Task: estimate the DFT-r2SCAN result for a F–vacancy defect pair (F_O–V_Si) in α-quartz silica (charge 0, C1 symmetry, atom: the defect's O, with 1 O and 1 Si as neighbours).
Answer: angle between the adjacent O–O and O–Si bonds 106 deg